DFT results

TlK3Cs2Cl6 [C2/m, #12] by HSE => computed least direct gap 5.29 eV, computed band gap with spin-orbit coupling 4.95 eV, computed least direct gap with spin-orbit coupling 4.97 eV
CuK3Cl5 [Ibam, #72] by r2SCAN+rVV10 => computed least direct gap 0.66 eV
barytocalcite BaCaC2O6 by HSE => computed least direct gap 6.77 eV, computed band gap with spin-orbit coupling 6.72 eV
FeV5P6O24 [P1, #1] by r2SCAN+U => computed least direct gap 0.47 eV
ZnCdK2F6 [Fm-3m, #225] by HSE => computed least direct gap 5.60 eV, computed band gap with spin-orbit coupling 5.60 eV
CuSi2P3 [Cc, #9] by HSE => computed least direct gap 0.98 eV, computed band gap with spin-orbit coupling 0.98 eV
HfCoLa2O6 [P21/c, #14] by HSE => computed least direct gap 4.59 eV, computed band gap with spin-orbit coupling 4.48 eV
CrCa2F6 [P21/c, #14] by HSE => computed least direct gap 3.98 eV
MoMnF6 [R-3, #148] by r2SCAN+U => computed least direct gap 2.05 eV
PrPS4 [I41/acd] by HSE (remark: 4f levels left out) => computed least direct gap 3.35 eV
NiAgLi2Cl6 [P1, #1] by HSE => computed least direct gap 1.40 eV
LaCa3P3 [P213, #198] by HSE => computed least direct gap 1.89 eV, computed band gap with spin-orbit coupling 1.87 eV
Sr2TcO4 [I4/mmm] by HSE => computed least direct gap 3.26 eV
C11H16O2S5 [P21, #4] by HSE => computed least direct gap 3.21 eV, computed band gap with spin-orbit coupling 3.21 eV
C6H2N3Cl3 [P21, #4] by HSE => computed least direct gap 4.24 eV, computed band gap with spin-orbit coupling 4.08 eV
CaH6S4O16 [P-1, #2] by HSE => computed least direct gap 8.09 eV, computed band gap with spin-orbit coupling 8.08 eV
Y3MoO6 [R-3] by HSE => computed least direct gap 3.29 eV
Pd5Ba6O15 [C2, #5] by HSE => computed least direct gap 2.76 eV, computed band gap with spin-orbit coupling 2.71 eV
Cd2BiRb3O6 [C2/m, #12] by r²SCAN => computed least direct gap 1.73 eV, computed band gap with spin-orbit coupling 1.60 eV
MoFeGe [F-43m] by HSE => computed least direct gap 1.31 eV, computed band gap with spin-orbit coupling 0.53 eV, computed least direct gap with spin-orbit coupling 1.24 eV
CH8N3O4PS [C2/c, #15] by HSE => computed least direct gap 4.90 eV, computed band gap with spin-orbit coupling 4.90 eV
C8H8O2 [P-1, #2] by HSE => computed least direct gap 4.18 eV, computed band gap with spin-orbit coupling 4.06 eV
RbLi2(OH)3 [P21/m] by HSE => computed least direct gap 6.40 eV, computed band gap with spin-orbit coupling 6.40 eV
RbK5F6 [C2/m] by HSE => computed least direct gap 8.14 eV, computed band gap with spin-orbit coupling 8.11 eV
EuPb4Sb3O13 [Cm, #8] by HSE => computed least direct gap 2.86 eV
AgNO3 [R3m] by HSE => computed least direct gap 4.16 eV, computed band gap with spin-orbit coupling 3.46 eV
PaCsPo3 [Pm-3m, #221] by HSE => computed least direct gap 0.67 eV, computed band gap with spin-orbit coupling 0.00 eV
KBaI3 [Cmcm] by HSE => computed least direct gap 4.66 eV, computed band gap with spin-orbit coupling 4.20 eV, computed least direct gap with spin-orbit coupling 4.45 eV
BiNaF6 [R-3, #148] by HSE => computed least direct gap 5.39 eV, computed band gap with spin-orbit coupling 5.39 eV, computed least direct gap with spin-orbit coupling 5.41 eV
ScNa3Si2O7 [Pnma, #62] by HSE => computed least direct gap 5.50 eV, computed band gap with spin-orbit coupling 5.50 eV
K2TlCrBr6 [P21/c] by HSE => computed least direct gap 2.61 eV, computed band gap with spin-orbit coupling 2.53 eV
C28H29NO5 [P1, #1] by HSE => computed least direct gap 4.35 eV, computed band gap with spin-orbit coupling 4.28 eV